Q: What does r2SCAN+rVV10 give for monoclinic S8 Ti5 (Cm, no. 8)?
A: The exfoliation energy per unit area is 22.3 meV Å⁻², the energy per atom required to isolate a layer from the bulk is 35 meV atom⁻¹, the exfoliation energy for a more favorable stacking order is 22.7 meV Å⁻², the density of states D(E_F) of the free-standing layer is 0.44 per eV per atom and the vacuum level difference between the two sides of the monolayer is 0.12 eV.

Q: What does r2SCAN with HSE06 band edges give for a vacancy on the barium sublattice (V(Ba)) in rhombohedral Ba3 O12 Sr1 W2 Zn2 (R3m, no. 160) (lattice site 3a (0 0 0.25), growth environment most favourable for its incorporation)?
A: The defect formation enthalpy with the Fermi energy at midgap is 1.56 eV.

Task: estimate the PBE0 result for a nitrogen–lithium defect pair (N(O)–Liᵢ) in monoclinic hafnium(IV) oxide (remark: some electrons of N_O–Li_i(-2) may be the host's own).
Answer: (0/2-) transition level above the valence band 6.03 eV

Q: What does r2SCAN meta-GGA give for the (100) surface plane of monoclinic Mo1 O6 Ta2 (C2/m, no. 12) (Mo termination above O, from the bulk band edges)?
A: The E_vac − E_VBM is 4.11 eV.